| compound | functional | result |
|---|---|---|
| I41/amd MoB(001) on Ia-3 AgSbF6(100) | r2SCAN+rVV10 | shortest distance across 2.24 Å; interface dipole -0.532 eV |
| cubic LaH2(110)/monoclinic Nb2O5(100) | r2SCAN+rVV10 | shortest distance across 2.31 Å; interface dipole -3.26 eV |
| P213 CoSi(100) on Fm-3m MgO(100), fit 2 | r2SCAN+rVV10 | shortest distance across 2.22 Å; interface dipole 2.52 eV |
| rutile-type IrO2(110)/tetragonal ZnF2(100), coincidence cell 2 | r2SCAN+rVV10 | shortest distance across 1.85 Å; interface dipole 0.435 eV |
| Im-3m V(100) on R-3m CuRhO2(01-12) | r2SCAN+rVV10 | shortest distance across 1.86 Å; interface dipole -0.781 eV |
| Cu3Au-type NbIr3(111)/wurtzite-derived Zn2PN3(100) | r2SCAN+rVV10 | shortest distance across 2.17 Å; interface dipole 1.27 eV |
| tetragonal ZrH2(101)/monoclinic GaTe(20-1) | r2SCAN+rVV10 | shortest distance across 2.64 Å; interface dipole -0.0971 eV |
| hexagonal YCu5(10-10)/cubic HfO2(111) | r2SCAN+rVV10 | shortest distance across 2.06 Å; interface dipole 0.0128 eV |
| Pm-3m YB6(110) on Fm-3m CaS(100) | r2SCAN+rVV10 | shortest distance across 2.73 Å; interface dipole 0.411 eV |
| hexagonal MoC(11-20)/hexagonal BN(0001) | r2SCAN+rVV10 | shortest distance across 1.74 Å; interface dipole 0.519 eV |
| full-Heusler Co2FeAl(100)/cubic NaBr(100) | r2SCAN+rVV10 | shortest distance across 2.83 Å; interface dipole 1.57 eV |
| orthorhombic Mo2C(010)/cubic ZnS(110) | r2SCAN+rVV10 | shortest distance across 1.98 Å; interface dipole -0.169 eV |
| hexagonal AlN(11-20)/trigonal SiO2(10-10) | r2SCAN+rVV10 | shortest distance across 1.74 Å |
| hexagonal Cd(0001)/hexagonal AlN(10-10) | r2SCAN+rVV10 | shortest distance across 2.28 Å; interface dipole -0.00799 eV |
| hexagonal TaS2(0001)/hexagonal GaN(11-20) | r2SCAN+rVV10 | shortest distance across 2.62 Å; interface dipole 0.278 eV |
| orthorhombic WTe2(001)/trigonal MgI2(0001) | r2SCAN+rVV10 | shortest distance across 3.98 Å; interface dipole 0.141 eV |
| hexagonal ZnO(0001)B/cubic Si(111), coincidence cell 3 | r2SCAN+rVV10 | shortest distance across 1.71 Å |
| Pm-3m HfRu(100) on I4/mmm SnF4(001) | r2SCAN+rVV10 | shortest distance across 2.11 Å |
| cubic LaNi2(111)/cubic AlSb(111)B, coincidence cell 2 | r2SCAN+rVV10 | shortest distance across 2.43 Å; interface dipole -0.496 eV |
| I4/mmm MoSi2(001) on F-43m BeTe(100), fit 2 | r2SCAN+rVV10 | shortest distance across 2.21 Å; interface dipole 0.0829 eV |
| cubic BaTe(100)/rhombohedral B(01-12) | r2SCAN+rVV10 | shortest distance across 2.32 Å |
| hexagonal Zn(0001)/cubic GaP(111)B | r2SCAN+rVV10 | shortest distance across 2.24 Å; interface dipole -0.516 eV |
| face-centered cubic Pt(100)/orthorhombic PbCl2(100) | r2SCAN+rVV10 | shortest distance across 2.34 Å; interface dipole -0.339 eV |
| hexagonal NbN(10-10)/monoclinic SrAl4O7(100) | r2SCAN+rVV10 | shortest distance across 2.03 Å; interface dipole 2.61 eV |